Calculated properties

- gas-phase reaction GaMe2(OPh) → GaMe2 + OPh: PBE0-D3(BJ) d_reactant(Ga-O), leaving ligand 1.815 Å, cumulative Wiberg-Mayer bond order of the leaving ligand to the remaining fragment 0.76, relaxed bond force constant k_relaxed for the bond that dissociates 298 N/m, Q_Bader(L), L = leaving ligand, reactant geometry -0.71 e, electronic dissociation energy to frozen fragments 371 kJ mol⁻¹